At the r2SCAN, from the optical spectrum level, SnRhTh (P-62m) (wavelength: 633, thickness: 10) shows a plasma energy of the free electrons of 2.15 eV.

According to r²SCAN, an In(103) slab (I4/mmm) has a surface energy of 0.38 J/m2. Experiment gives In (I4/mmm) a mean surface energy of 0.674 J/m² (high temperature, near melting point).

According to r²SCAN, Ru2Pa (Cmmm) has a shear modulus of 35 GPa and a Young's modulus of 100 GPa.

According to r2SCAN+rVV10, HgAg2SiSeS3 (Cm) has a formation energy of -0.38 eV/atom.

At the G0W0 from r2SCAN level, TbLa3O6 (R-3) (remark: 4f levels left out) shows a computed excess of the least direct gap over the band gap by G0W0, before the exciton of 0.00 eV.

According to r²SCAN, ordered Mg0.6Hg0.4Se (Imm2) has a shear modulus of 16 GPa and a Young's modulus of 43 GPa.

According to HSE06 with independent particles, at long wavelengths, AlSiO3 (P-31m) has a long-wave birefringence by independent particles on HSE06's bands of 0.004 and a long-wave refractive index by independent particles on HSE06's bands of 1.68.

At the r²SCAN level, Ag2Mg9Na (I41/amd) shows a density of 2.73 g/cm³, an energy above competing phases of 71 meV/atom, a cohesive energy of 1.87 eV/atom and a states at Fermi level of 0.43 per eV per atom.

According to r2SCAN+U, CoTi2O2(PO4)2 (P21/c) has a shear modulus of 57 GPa and a Young's modulus of 145 GPa.

According to r2SCAN+rVV10, RbNbCl6 (C2/c) has a formation energy of -1.83 eV/atom.

According to r²SCAN, a pyrochlore Zr2Sm2O7(331) slab has a surface energy of 1.28 J/m2.

At the Boltzmann equation in r2SCAN+U, with P's mass set to 74.9 level, Cu5O2(PO4)2 (P-1) (temperature: 300, mass of: P, mass: 74.9) (remark: without scattering by spins) shows a mean lattice thermal conductivity at 300 K by the Boltzmann equation in r2SCAN+U, with one element's mass changed of 1.72 W/(m K), a lattice thermal conductivity in its best direction at 300 K by the Boltzmann equation in r2SCAN+U, with one element's mass changed of 2.31 W/(m K), a lattice thermal conductivity in its worst direction at 300 K by the Boltzmann equation in r2SCAN+U, with one element's mass changed of 1.05 W/(m K), a ratio of the best direction's lattice thermal conductivity to the worst's at 300 K by the Boltzmann equation in r2SCAN+U, with one element's mass changed of 2.19, a mean lattice thermal conductivity with one isotope of each element at 300 K by the Boltzmann equation in r2SCAN+U, with one element's mass changed of 1.73 W/(m K) and a lattice thermal conductivity along a at 300 K by the Boltzmann equation in r2SCAN+U, with one element's mass changed of 1.92 W/(m K).

At the r2SCAN+rVV10 level, ScSbTe (Pnma) shows a shear modulus of 40 GPa and a Young's modulus of 101 GPa.

At the G0W0 from r2SCAN level, Hf3C2N (P-3m1) shows a lifetime of electrons at 2 eV by G0W0 of 10.4 fs, an inelastic mean free path of electrons at 2 eV by G0W0 of 10.3 nm, an inelastic mean free path of electrons at 5 eV by G0W0 of 1.61 nm, a lifetime of holes at 2 eV by G0W0 of 16.9 fs and an inelastic mean free path of holes at 2 eV by G0W0 of 10.1 nm.

According to r2SCAN+rVV10, Ca3Sb2O (Cmcm) has a net magnetic moment of 0.00 μB/atom.

At the fully quasi-harmonic phonons in HSE06 (with r2SCAN's k-mesh correction) level, Be2CaN2 (I4/mcm) shows a mean linear thermal expansion at 300 K in the full quasi-harmonic approximation by HSE06 of 11.3 10⁻⁶/K.